Simulation summary

| formula | system | method | average in-plane Young's modulus Y<sub>2D</sub> [N/m] |
|---|---|---|---|
| ZnGa<sub>2</sub>S<sub>4</sub> (zinc thiogallate) | two-dimensional crystal | r²SCAN | 127.2 |
| HfSe<sub>2</sub> (hafnium diselenide) | two-dimensional crystal | PBE | 66.72 |